Simulation summary

When the hcp Ru(0001) / one sheet of h-BN / hcp Ru(0001) junction (listed from the bottom up, matched at 13:16:13 surface cells, strained by up to 1.4%, each crystal's close-packed rows turned from the last one's by 14° then 14°, taking the sheet's zigzag rows) is calculated with vdW-DF-cx (remark: the same calculation in r2SCAN missed its lab check; an idealized interface; a layer is distorted or partly rebuilt), the work of adhesion (between the lower Ru and the h-BN) is 1.14 J/m².
We ran PBEsol on the MnP-type NiSi(010) / 7 atomic planes of N-terminated rock-salt TaN(111) / MnP-type NiSi(010) junction (listed from the bottom up, matched at 3:10:3 surface cells, strained by up to 2.3%, each crystal's close-packed rows turned from the last one's by 7° then 7°) (remark: the same calculation in r2SCAN missed its lab check; an idealized interface; a layer is distorted or partly rebuilt; counted to the lower form of the bare face) and found that its work of adhesion (between the lower NiSi and the TaN) is 1.78 J/m².
When the CsCl-type RuAl(110) / 4 atomic planes of rock-salt TiN(001) / CsCl-type RuAl(110) junction (listed from the bottom up, matched at 7:10:7 surface cells, strained by up to 0.9%, each crystal's close-packed rows turned from the last one's by 9° then 9°) is calculated with r2SCAN (remark: this method missed its lab check; an idealized interface; it has moments that may be an artifact; a lower structure may exist), the work of adhesion (between the lower RuAl and the TiN) is 2.17 J/m².
We ran r2SCAN on the W2N (fcc metal with ordered N in half of its octahedral holes)(001) / hcp Ru(0001) junction (listed from the bottom up, matched at 5:15 surface cells, strained by up to 1.8%, each crystal's close-packed rows turned from the last one's by 4°) (remark: this method missed its lab check; an idealized interface; it has moments that may be an artifact) and found that its work of adhesion (between the lower W2N and the upper Ru) is 4.10 J/m².